First-principles data

Compound & Space group & Case & Theory & Remark & Result \\
\hline
4H-silicon carbide & - & Ru at an interstitial site, total spin moment of 1 μB in the +1 charge state and 0 μB in the 0 charge state, with a metastable structure in the +1 charge state & DD-r2SCAN & one charge is never the lowest (negative U); such values missed their lab check & reorganization energy in charge state +1, from the optimized geometry of charge state 0 0.43 eV; S (q = +1, from the q = 0 geometry) 7.8; energy of the effective phonon mode at charge +1, 1D configuration coordinate for the +1/0 transition 48 meV; reorganization energy in charge state 0, from the optimized geometry of charge state +1 0.49 eV; S (q = 0, from the q = +1 geometry) 8.3; energy of the effective phonon mode at charge 0, 1D configuration coordinate for the +1/0 transition 53 meV \\
wurtzite gallium nitride & P6_3mc & Sc on the Ga site next to interstitial N, net magnetization 2 μB (q = +1), 1 μB (q = 0) & r2SCAN meta-GGA & such values missed their lab check & reorganization energy in charge state +1, from the optimized geometry of charge state 0 0.83 eV; S (q = +1, from the q = 0 geometry) 26; energy of the effective phonon mode at charge +1, 1D configuration coordinate for the +1/0 transition 28 meV; reorganization energy in charge state 0, from the optimized geometry of charge state +1 1.09 eV; S (q = 0, from the q = +1 geometry) 23; energy of the effective phonon mode at charge 0, 1D configuration coordinate for the +1/0 transition 44 meV \\
HZO & Pc & Si on the Hf site next to a missing O atom, O site, 2 Hf + 1 Zr neighbours at a mean 2.11 Å, net moment 1 μB at charge -1 and 0 μB at charge -2 & r2SCAN meta-GGA & it has rearranged away from the named sites; such values missed their lab check & reorganization energy in charge state -1, from the optimized geometry of charge state -2 0.92 eV; S (q = -1, from the q = -2 geometry) 33; energy of the effective phonon mode at charge -1, 1D configuration coordinate for the -1/-2 transition 22 meV; reorganization energy in charge state -2, from the optimized geometry of charge state -1 0.79 eV; S (q = -2, from the q = -1 geometry) 21; energy of the effective phonon mode at charge -2, 1D configuration coordinate for the -1/-2 transition 28 meV \\
α-alumina & R-3c & Cu at an interstitial site, net magnetization 0 μB (q = +1), 1 μB (q = 0) & DD-r2SCAN & one charge is never the lowest (negative U); such values missed their lab check & reorganization energy in charge state +1, from the optimized geometry of charge state 0 2.17 eV; S (q = +1, from the q = 0 geometry) 43; energy of the effective phonon mode at charge +1, 1D configuration coordinate for the +1/0 transition 45 meV; energy of the effective phonon mode at charge 0, 1D configuration coordinate for the +1/0 transition 46 meV; photoluminescence linewidth at 0 K for recombination of a valence-band hole with the defect in charge state 0 0.77 eV \\
alpha-quartz silica & - & Hf on the Si site next to Na at an interstitial site, net magnetization 1 μB (q = 0), 0 μB (q = -1) & DD-r2SCAN & one charge is never the lowest (negative U); such values missed their lab check & reorganization energy in charge state 0, from the optimized geometry of charge state -1 3.49 eV; reorganization energy in charge state -1, from the optimized geometry of charge state 0 2.87 eV \\
beta-Ga2O3 & C2/m & S on O's site next to a vacancy of Ga, on the Ga site with 4 O neighbours at a mean 1.84 Å and the O site with 3 Ga neighbours at a mean 1.87 Å, net spin 0 μB at charge +3 and 1 μB at charge +2 & DD-r2SCAN & it has rearranged away from the named sites; the same atoms are lower as another defect; one charge is never the lowest (negative U); from an extrapolated curve; such values missed their lab check & reorganization energy in charge state +2, from the optimized geometry of charge state +3 1.69 eV \\
alpha-quartz germanium dioxide & P3_121 & missing Ge atom, total spin moment of 1 μB in the -1 charge state and 0 μB in the -2 charge state, with a metastable structure in the -1 charge state & HSE06 hybrid DFT & one charge is never the lowest (negative U); from an extrapolated curve; such values missed their lab check & reorganization energy in charge state -1, from the optimized geometry of charge state -2 2.13 eV \\
tetragonal strontium titanate & - & Cu on the Ti site, total spin moment of 1 μB in the 0 charge state and 2 μB in the -1 charge state, with a metastable structure in the 0 charge state & HISS & may be a broken-symmetry spin state; depends on the cell's size; may include a distortion of the host itself; such values missed their lab check & reorganization energy in charge state 0, from the optimized geometry of charge state -1 0.96 eV; S (q = 0, from the q = -1 geometry) 22; energy of the effective phonon mode at charge 0, 1D configuration coordinate for the 0/-1 transition 35 meV; energy of the effective phonon mode at charge -1, 1D configuration coordinate for the 0/-1 transition 36 meV \\
wurtzite ZnO & P63mc & Au on Zn's site, net spin 1 μB at charge +2 and 0 μB at charge +1 & r2SCAN meta-GGA & one charge would lose its carrier to a band; depends on the cell's size; from an extrapolated curve; such values missed their lab check & reorganization energy in charge state +2, from the optimized geometry of charge state +1 0.26 eV; S (q = +2, from the q = +1 geometry) 7.0 \\
anatase titanium dioxide & - & Al on the Ti site, net magnetization 1 μB (q = 0), 0 μB (q = -1) & r2SCAN meta-GGA & the same atoms are lower as another defect; from an extrapolated curve; such values missed their lab check & reorganization energy in charge state 0, from the optimized geometry of charge state -1 0.69 eV; S (q = 0, from the q = -1 geometry) 15 \\
zinc-blende CdTe & F-43m & Pb on Cd's site, net spin 0 μB at charge +2 and 1 μB at charge +1 & DD-r2SCAN & such values missed their lab check & reorganization energy in charge state +2, from the optimized geometry of charge state +1 0.24 eV; S (q = +2, from the q = +1 geometry) 18; energy of the effective phonon mode at charge +2, 1D configuration coordinate for the +2/+1 transition 12 meV; reorganization energy in charge state +1, from the optimized geometry of charge state +2 0.29 eV; S (q = +1, from the q = +2 geometry) 22; energy of the effective phonon mode at charge +1, 1D configuration coordinate for the +2/+1 transition 13 meV \\
zinc-blende SiGe & - & P on the Ge site next to a missing Si atom, ordered compound, not a random alloy, M_tot(q = -1) = 2 μB, M_tot(q = -2) = 1 μB & HISS & the spin is unsure; such values missed their lab check & reorganization energy in charge state -1, from the optimized geometry of charge state -2 0.19 eV; S (q = -1, from the q = -2 geometry) 13; energy of the effective phonon mode at charge -1, 1D configuration coordinate for the -1/-2 transition 15 meV; reorganization energy in charge state -2, from the optimized geometry of charge state -1 0.17 eV; S (q = -2, from the q = -1 geometry) 12; energy of the effective phonon mode at charge -2, 1D configuration coordinate for the -1/-2 transition 14 meV \\
monoclinic zirconia & - & N at an interstitial site, net magnetization 0 μB (q = -1), 1 μB (q = -2) & DD-r2SCAN & a lower electronic state was found; one charge is never the lowest (negative U); from an extrapolated curve; such values missed their lab check & reorganization energy in charge state -2, from the optimized geometry of charge state -1 3.24 eV \\
beta-Si3N4 & P63/m & B on Si's site next to C on Si's site, net spin 1 μB at charge -2 and 0 μB at charge -3 & r2SCAN meta-GGA & the pair isn't bound at some charges; such values missed their lab check & reorganization energy in charge state -2, from the optimized geometry of charge state -3 2.55 eV; reorganization energy in charge state -3, from the optimized geometry of charge state -2 1.75 eV \\
diamond cubic silicon & Fd-3m & substitutional B next to substitutional Te, net magnetization 0 μB (q = +1), 1 μB (q = 0) & HSE06 hybrid DFT & depends on the cell's size; such values missed their lab check & reorganization energy in charge state +1, from the optimized geometry of charge state 0 0.02 eV; S (q = +1, from the q = 0 geometry) 0.59; energy of the effective phonon mode at charge +1, 1D configuration coordinate for the +1/0 transition 38 meV; reorganization energy in charge state 0, from the optimized geometry of charge state +1 0.02 eV; S (q = 0, from the q = +1 geometry) 0.57; energy of the effective phonon mode at charge 0, 1D configuration coordinate for the +1/0 transition 36 meV \\
wurtzite aluminum nitride & - & Sr on the Al site, net magnetization 1 μB (q = 0), 0 μB (q = -1) & HISS & such values missed their lab check & reorganization energy in charge state 0, from the optimized geometry of charge state -1 0.92 eV; S (q = 0, from the q = -1 geometry) 21; energy of the effective phonon mode at charge 0, 1D configuration coordinate for the 0/-1 transition 37 meV; reorganization energy in charge state -1, from the optimized geometry of charge state 0 0.95 eV; S (q = -1, from the q = 0 geometry) 21; energy of the effective phonon mode at charge -1, 1D configuration coordinate for the 0/-1 transition 39 meV \\
B1 magnesium oxide & - & Re on the Mg site, net magnetization 2 μB (q = +1), 1 μB (q = 0) & HISS & such values missed their lab check & reorganization energy in charge state +1, from the optimized geometry of charge state 0 1.27 eV; S (q = +1, from the q = 0 geometry) 15; energy of the effective phonon mode at charge +1, 1D configuration coordinate for the +1/0 transition 79 meV; reorganization energy in charge state 0, from the optimized geometry of charge state +1 1.28 eV; S (q = 0, from the q = +1 geometry) 16; energy of the effective phonon mode at charge 0, 1D configuration coordinate for the +1/0 transition 78 meV \\
monoclinic hafnium oxide & - & Ni at an interstitial site, net magnetization 1 μB (q = -1), 0 μB (q = -2) & HISS & one charge is never the lowest (negative U); a lower electronic state was found; such values missed their lab check & reorganization energy in charge state -1, from the optimized geometry of charge state -2 1.91 eV; reorganization energy in charge state -2, from the optimized geometry of charge state -1 1.45 eV \\
diamond (carbon) & - & substitutional Pd, net magnetization 2 μB (q = 0), 3 μB (q = -1) & HSE06 hybrid DFT & the spin is unsure; such values missed their lab check & reorganization energy in charge state 0, from the optimized geometry of charge state -1 0.22 eV; S (q = 0, from the q = -1 geometry) 5.3; energy of the effective phonon mode at charge 0, 1D configuration coordinate for the 0/-1 transition 40 meV; reorganization energy in charge state -1, from the optimized geometry of charge state 0 0.20 eV; S (q = -1, from the q = 0 geometry) 5.2; energy of the effective phonon mode at charge -1, 1D configuration coordinate for the 0/-1 transition 38 meV \\
zinc-blende ZnSe & - & Au on the Zn site, net magnetization 1 μB (q = 0), 0 μB (q = -1) & HSE06 hybrid DFT & such values missed their lab check & reorganization energy in charge state 0, from the optimized geometry of charge state -1 0.20 eV; S (q = 0, from the q = -1 geometry) 16; energy of the effective phonon mode at charge 0, 1D configuration coordinate for the 0/-1 transition 10 meV; reorganization energy in charge state -1, from the optimized geometry of charge state 0 0.23 eV; S (q = -1, from the q = 0 geometry) 18; energy of the effective phonon mode at charge -1, 1D configuration coordinate for the 0/-1 transition 11 meV \\
disilicon dinitride oxide & Cmc2_1 & Co on the Si site, net magnetization 4 μB (q = -1), 3 μB (q = -2) & HSE06 hybrid DFT & such values missed their lab check & reorganization energy in charge state -1, from the optimized geometry of charge state -2 0.77 eV; S (q = -1, from the q = -2 geometry) 12; energy of the effective phonon mode at charge -1, 1D configuration coordinate for the -1/-2 transition 53 meV; reorganization energy in charge state -2, from the optimized geometry of charge state -1 0.75 eV; S (q = -2, from the q = -1 geometry) 12; energy of the effective phonon mode at charge -2, 1D configuration coordinate for the -1/-2 transition 51 meV \\
1T-HfS2 & P-3m1 & Pt on Hf's site & DD-RSH-CAM & unreliable, as a larger cell changes the relaxation energy greatly & lattice relaxation energy for hole capture by the -1 charge state 0.92 eV; mean phonon energy ħω for hole capture at q = -1 25 meV \\
ZB gallium arsenide & - & Ru at an interstitial site, net magnetization 1 μB (q = +1), 2 μB (q = 0) & HISS & such values missed their lab check & reorganization energy in charge state +1, from the optimized geometry of charge state 0 0.20 eV; S (q = +1, from the q = 0 geometry) 14; energy of the effective phonon mode at charge +1, 1D configuration coordinate for the +1/0 transition 14 meV; reorganization energy in charge state 0, from the optimized geometry of charge state +1 0.19 eV; S (q = 0, from the q = +1 geometry) 13; energy of the effective phonon mode at charge 0, 1D configuration coordinate for the +1/0 transition 14 meV \\
rutile tin dioxide & - & Au on the Sn site, net magnetization 0 μB (q = +1), 1 μB (q = 0) & DD-r2SCAN & such values missed their lab check & reorganization energy in charge state +1, from the optimized geometry of charge state 0 1.20 eV; S (q = +1, from the q = 0 geometry) 20; energy of the effective phonon mode at charge +1, 1D configuration coordinate for the +1/0 transition 55 meV; reorganization energy in charge state 0, from the optimized geometry of charge state +1 1.24 eV; S (q = 0, from the q = +1 geometry) 24; energy of the effective phonon mode at charge 0, 1D configuration coordinate for the +1/0 transition 47 meV \\
hafnon (hafnium silicate) & - & N on the O site, total spin moment of 2 μB in the +3 charge state and 1 μB in the +2 charge state, with a metastable structure in the +2 charge state & HSE06 hybrid DFT & one charge is never the lowest (negative U); the same atoms are lower as another defect; the spin is unsure; such values missed their lab check & reorganization energy in charge state +3, from the optimized geometry of charge state +2 1.64 eV; S (q = +3, from the q = +2 geometry) 54; energy of the effective phonon mode at charge +3, 1D configuration coordinate for the +3/+2 transition 26 meV; reorganization energy in charge state +2, from the optimized geometry of charge state +3 1.98 eV; S (q = +2, from the q = +3 geometry) 47; energy of the effective phonon mode at charge +2, 1D configuration coordinate for the +3/+2 transition 38 meV \\
ZB indium phosphide & - & As on the In site, net magnetization 0 μB (q = +2), 1 μB (q = +1) & HSE06 hybrid DFT & such values missed their lab check & reorganization energy in charge state +2, from the optimized geometry of charge state +1 0.26 eV; S (q = +2, from the q = +1 geometry) 10; energy of the effective phonon mode at charge +2, 1D configuration coordinate for the +2/+1 transition 25 meV; reorganization energy in charge state +1, from the optimized geometry of charge state +2 0.27 eV; S (q = +1, from the q = +2 geometry) 11; energy of the effective phonon mode at charge +1, 1D configuration coordinate for the +2/+1 transition 24 meV \\
sphalerite (zinc sulfide) & - & Ge on the Zn site, net magnetization 0 μB (q = +2), 1 μB (q = +1) & DD-r2SCAN & such values missed their lab check & reorganization energy in charge state +2, from the optimized geometry of charge state +1 0.85 eV; S (q = +2, from the q = +1 geometry) 23; energy of the effective phonon mode at charge +2, 1D configuration coordinate for the +2/+1 transition 36 meV; reorganization energy in charge state +1, from the optimized geometry of charge state +2 0.87 eV; S (q = +1, from the q = +2 geometry) 27; energy of the effective phonon mode at charge +1, 1D configuration coordinate for the +2/+1 transition 32 meV \\
germanium-I & - & substitutional As next to substitutional Bi, net magnetization 0 μB (q = +2), 1 μB (q = +1) & DD-r2SCAN & one charge is never the lowest (negative U); the pair isn't bound at some charges; such values missed their lab check & reorganization energy in charge state +2, from the optimized geometry of charge state +1 0.12 eV; S (q = +2, from the q = +1 geometry) 10; energy of the effective phonon mode at charge +2, 1D configuration coordinate for the +2/+1 transition 12 meV; energy of the effective phonon mode at charge +1, 1D configuration coordinate for the +2/+1 transition 9 meV; photoluminescence linewidth at 0 K for recombination of a valence-band hole with the defect in charge state +1 0.10 eV \\
hexagonal boron nitride & - & Si on the B site, net magnetization 0 μB (q = +1), 1 μB (q = 0) & HISS & such values missed their lab check & reorganization energy in charge state +1, from the optimized geometry of charge state 0 1.98 eV \\
cubic scandium oxide & - & F on the O site, net magnetization 1 μB (q = 0), 0 μB (q = -1) & HISS & such values missed their lab check & reorganization energy in charge state 0, from the optimized geometry of charge state -1 1.08 eV; S (q = 0, from the q = -1 geometry) 22; energy of the effective phonon mode at charge 0, 1D configuration coordinate for the 0/-1 transition 42 meV; reorganization energy in charge state -1, from the optimized geometry of charge state 0 0.95 eV; S (q = -1, from the q = 0 geometry) 19; energy of the effective phonon mode at charge -1, 1D configuration coordinate for the 0/-1 transition 42 meV \\